DFT results

| Compound | Symmetry | System | Method | Result | measured |
|---|---|---|---|---|---|
| rhombohedral ZrNBr | R-3m | - | HSE06+D3(BJ) | calculated lowest direct band-gap energy E_dir 3.083 eV | - |
| tetragonal CuAlTe2 | I-42d | -1.5% (001) biaxial strain | r²SCAN | calculated lowest direct band-gap energy E_dir 1.748 eV | unstrained CuAlTe2 (I-42d): band gap 2.06 eV (approximate) |
| tetragonal CuScOTe | P4/nmm | - | MN12-SX | calculated lowest direct band-gap energy E_dir 2.027 eV | - |
| trigonal Pd3V2S8 | P-3m1 | - | HSE06+D3(BJ) | calculated lowest direct band-gap energy E_dir 2.388 eV; hole effective mass (harmonic mean over directions) 1.035 m_0 | - |